Task: estimate the r2SCAN on HSE06 geometries result for nitrogen substituting for oxygen in m-HfO2 (charge +2, spin 1/2, on the O site with 3 Hf at a mean 2.08 Å, about C1 symmetry, nucleus: O with 3 Hf at 2.06 to 2.15 Å, 2.6 Å from the atom with the most spin) (remark: the sign means little, as η is near 1).
Answer: ¹⁷O NQCC 0.64 MHz